Calculated properties

formula & space group & theory & result \\
\hline
Ti3Ir2Pt & P4/mmm & PBEsol & C33 360.7 GPa; C44 88.60 GPa; Poisson's ratio (Voigt–Reuss–Hill average) 0.337; polycrystalline longitudinal elastic wave velocity v_l 5.082 km s⁻¹; S-wave velocity of the polycrystalline material 2.519 km s⁻¹; elastic Debye temperature θ_D 343.0 K \\
Ti4Mn & I4/m & PBEsol & C33 269.9 GPa; C44 38.82 GPa; Poisson's ratio (Voigt–Reuss–Hill average) 0.334; polycrystalline longitudinal elastic wave velocity v_l 6.078 km s⁻¹; S-wave velocity of the polycrystalline material 3.035 km s⁻¹; elastic Debye temperature θ_D 410.4 K \\
HfSnSe2Te2 & P-3m1 & rVV10 & C33 36.95 GPa; C44 9.54 GPa; Poisson's ratio (Voigt–Reuss–Hill average) 0.279 \\
InB3P3Sb & P3m1 & HSE06 & C33 319.1 GPa; C44 65.35 GPa; Poisson's ratio (Voigt–Reuss–Hill average) 0.239; H_V (empirical estimate) 10.39 GPa; polycrystalline longitudinal elastic wave velocity v_l 6.558 km s⁻¹; S-wave velocity of the polycrystalline material 3.842 km s⁻¹ \\